With r2SCAN+rVV10, we obtain for perovskite BaZrO3 with 2 N for O and 1 O vacancy in 8 formula units (lowest arrangement found, stress-free, space group Pm) (remark: not checked against measurements) a fractional contribution of nitrogen to the valence band edge of 0.49, a fractional contribution of oxygen to the valence band edge of 0.39, a fractional contribution of zirconium to the valence band edge of 0.08, a Zr-projected weight of the conduction band edge of 0.44, an O-projected weight of the conduction band edge of 0.27 and a Ba-projected weight of the conduction band edge of 0.18.